First-principles data

Crystal, System, Theory, Remark, net Ru gain per ALD cycle at a substrate temperature of 100 °C [atoms/nm²]
thermal atomic layer deposition of ruthenium from Ru(acac)2(CO)₂ and N₂H₄ on the Ru(10-15) surface, "doses: 10 Pa for 2 s then 100 Pa for 10 s, with 5 s purges, acac: acetylacetonate", a mean-field microkinetic model on rev-vdW-DF2 (worse than guessing on published processes), "this model missed its lab check; every site acts as a step edge in the model; the precursor already loosens a ligand as it lands; the model has no sink for the precursor's carbon, so any that stays limits growth; no growth of Ru, with solid C favoured; that may be false, as this functional puts deposition too far uphill; not yet steady", 0.00